Computed values

CuPt-ordered InGaSb₂; DFT-PBEsol (remark: doubtful: it includes the strain energy of another functional's geometry); E_f: -0.08 eV per atom
Ti₅C₂N₃ (C2/m, No. 12); DFT (r2SCAN); lattice parameter a: 10.00 Å; length of lattice vector b: 3.015 Å; unit-cell edge length c: 7.401 Å